Simulation summary

[r²SCAN] RbAgIrF6 (C2): effective density of states at the valence band edge at 300 K = 2e+21 cm^-3, splitting between the top valence band and the next same-spin band = 0.05 eV, absolute VBM↑–VBM↓ separation = 0.22 eV
[r²SCAN+rVV10] Ba(O2)5 (P4/mcc): effective density of states at the valence band edge at 300 K = 7.6e+19 cm^-3, splitting between the top valence band and the next same-spin band = 0.00 eV, absolute VBM↑–VBM↓ separation = 0.43 eV